Calculated properties

Y4N2Te3 [Pnnm] by r2SCAN meta-GGA → calculated band gap 0.55 eV
Ca2PtGa3(001) [Cm, No. 8] by r2SCAN meta-GGA → surface energy 0.81 J/m2
Mg6Sc2O9 [P-31m, No. 162] by r2SCAN meta-GGA → shear modulus 110 GPa, Young's modulus 266 GPa
Ba2BiNbO6 [Cmc21] by LAK → volume 20.0 Å³/atom
NaTa7Nb2C9 [P2/m, No. 10] by r2SCAN meta-GGA → volume 11.8 Å³/atom
Ti13W2O32 [C2] by HSE06 hybrid DFT → calculated band gap with spin-orbit coupling 3.42 eV
InGa2S4 [P1] by r2SCAN+rVV10 → volume 23.5 Å³/atom
NiFe2O4 [I-42d, No. 122] by r2SCAN meta-GGA → volume 10.2 Å³/atom
rock-salt SrO, ion: H, by: interstitial, directions: 3 by a learned potential (on structures that it relaxed and DFT didn't) → migration barrier for interstitial H in all three directions, by a learned potential 0.91 eV
FePd7(116) [I4/mmm, No. 139] by r2SCAN meta-GGA → surface energy 1.72 J/m2
SnGe3Te4 [R3m] by r2SCAN+rVV10 → density 6.10 g/cm³, energy above competing phases 38 meV/atom, cohesive energy 3.29 eV/atom
MgCu2Be3(11-21) [P6/mmm, No. 191] by r2SCAN meta-GGA → work function 4.57 eV
Sr2V2AsO3 [P2/c, No. 13] by r2SCAN meta-GGA → density 5.40 g/cm³, energy above competing phases -25 meV/atom, cohesive energy 5.35 eV/atom, states at Fermi level 0.20 per eV per atom
Ni2Al4Se(0001) [R-3m, No. 166] by r2SCAN meta-GGA → surface energy 0.04 J/m2
Sc7In3S12 [P21/m] by r2SCAN+rVV10 → density 3.55 g/cm³, energy above competing phases 24 meV/atom, cohesive energy 5.21 eV/atom
Rh2TiSn [P4/mmm] by r2SCAN meta-GGA → net magnetic moment 0.00 μB/atom
Mg3IrO6 [Ia-3, No. 206] by r2SCAN meta-GGA → shear modulus 79 GPa, Young's modulus 200 GPa
Lu2SnO(130) [Cmcm, No. 63] by r2SCAN meta-GGA → surface energy 0.87 J/m2
NiRhAl2 [P4/mmm, No. 123] by r2SCAN+rVV10 → volume 12.4 Å³/atom
BaCaMg2Nb2N6 [Pmmn, No. 59] by r2SCAN meta-GGA → formation energy -1.23 eV/atom
(COTe)(CO2)7 [R3, No. 146] by r2SCAN meta-GGA → density 1.64 g/cm³, energy above competing phases 85 meV/atom, cohesive energy 5.60 eV/atom
Ti3O(10-13) [P63/mmc, No. 194] by r2SCAN meta-GGA → surface energy 1.95 J/m2
K2Na13(101) [P42/mnm, No. 136] by r2SCAN meta-GGA → surface energy 0.20 J/m2
Be9Zn3As4Te6 [C222, No. 21] by r2SCAN meta-GGA → volume 20.0 Å³/atom